Ti2PN (Pbam) was studied in r²SCAN+rVV10, where its enthalpy of formation equals -1.53 eV per atom.